DFT results

Zn6NiIrBa2 [No. 166], (11-20) surface, 13.2 Å thin film by DFT-r2SCAN → nearest-neighbor distance averaged over all atoms 2.552 Å, slab thickness d between the centres of the outermost atoms 12.17 Å, shortest nearest-neighbor distance 2.304 Å
NiBi3 [Pnma], (010) surface, 4.1 Å film by DFT-PBEsol → surface energy per unit area 0.59 J/m²
Mg2YPd4Al [R-3m] by optB88-vdW (remark: doubtful: it includes the strain energy of another functional's geometry) → formation energy per atom -0.80 eV atom⁻¹
Ta2NbMo5 [I4/mmm], (100) surface, 4.5 Å film by DFT-HSE06 → WF 4.54 eV
Al2PAs [No. 146], Al-site Ge (site 3 of 4), 1 out of 16 by HISS → total spin magnetic moment of the cell 1 μB, maximum local spin moment 0.114 μB
PtLaGeSi [No. 11] by DFT-HSE06 (remark: doubtful: it includes the strain energy of another functional's geometry) → formation energy per atom -1.16 eV atom⁻¹
FeNi4Zn3 [P4/mmm], Ag substituting for Ni (next to 4 Fe, 4 Ni and 4 Zn), 25% Ag by HSE12 (remark: doubtful: it relaxed to a cell whose proportions differ from the given one's by over 8%) → D(E) averaged from about 0.4 eV below to about 0.4 eV above EF 0.221 states/eV per atom, electron spin polarization in an energy window around EF 3.38 %, total spin magnetic moment of the cell 4.787 μB, maximum local spin moment 3.438 μB
PtRh2Sc3 [No. 123], (1 0 1) surface, 9.1 Å thin film by HSE12 (remark: doubtful: it includes the strain energy of another functional's geometry) → surface energy per unit area 1.91 J/m²
Mg4ZnSe5 [R3m], (11-20) surface, 8.3 Å film by DFT (LDA) → EA 3.73 eV
NiHf3Ge2 [No. 62] by HISS → D(E) averaged from about 0.4 eV below to about 0.4 eV above EF 0.374 states/eV per atom
MgCdZn4S6 [P3m1], neutral H interstitial, 36-atom cell by r²SCAN+D3(BJ) (remark: doubtful: the moment doesn't fit the electron count, so bands are partly filled on this k-mesh) → total spin magnetic moment of the cell 0.875 μB, maximum local spin moment 0.164 μB
MnMoNbTa [No. 99], (1 1 0) surface, 8.8 Å thin film by DFT-HSE06 → theoretical E_gap 0.00 eV
MgFeF4 [C2/c], (001) surface, 3.6 Å film by DFT-PBEsol → magnetization M 0.67 μ_B/atom
NbMnFeAl [F-43m], V substituting for Nb, 1 in 8 by r²SCAN+rVV10 (remark: doubtful) → ΔE_sub -0.10 eV
WRh2 [P21/m] by DFT-HSE06 → D(E) averaged from about 0.4 eV below to about 0.4 eV above EF 0.509 states/eV per atom
AgMg2F5 [No. 63] by GW (G0W0@r²SCAN) → theoretical largest Eg near the Fermi energy 5.669 eV, theoretical HOMO-LUMO gap 5.669 eV
Zn3CdHgSeTe4 [Pm] by DFT-PBEsol → mass density 6.263 g cm⁻³, nearest-neighbor distance averaged over all atoms 2.619 Å, lattice parameter a 7.536 Å, unit-cell edge length b 4.348 Å, cell length c 17.96 Å, β angle of the conventional unit cell 98.15 °
IrSbP [P21/c], (001) surface, 11.5 Å film by DFT-r2SCAN → nearest-neighbor distance averaged over all atoms 2.386 Å, slab thickness d between the centres of the outermost atoms 9.868 Å, shortest nearest-neighbor distance 2.240 Å
Sn2PdMg2 [No. 141], (0 0 1) surface, 9.8 Å thin film by r²SCAN+D3(BJ)-ATM → WF 4.00 eV
MnTlLi2Br6 [No. 2] by DFT-HSE06 → theoretical largest Eg near the Fermi energy 2.229 eV, theoretical HOMO-LUMO gap 0.683 eV, maximum local spin moment 4.079 μB
D03-ordered triiron aluminide by DFT (LDA) → D(E) averaged from about 0.4 eV below to about 0.4 eV above EF 1.162 states/eV per atom, electron spin polarization in an energy window around EF -19.28 %, maximum local spin moment 2.309 μB; vs experiment: ordered moment 2.14 μB (D03, for Fe, the other Fe site, not Fe1)
Si2Te, neutral Si vacancy (next to 4 Si) in a sheet, 24-atom cell by DFT-r2SCAN → height difference Δz between the highest and lowest atoms 7.226 Å, mean outward displacement of first-shell atoms from the defect site -0.367 Å, maximum change in position of a host atom 1.157 Å
AcLa7 [No. 225] by DFT-PBEsol → formation energy per atom 0.00 eV atom⁻¹
barium iron tantalate [No. 225], Fe-site Mn, 1 out of 4 by DFT-PBEsol (remark: not the ground state) → ΔE_sub -1.21 eV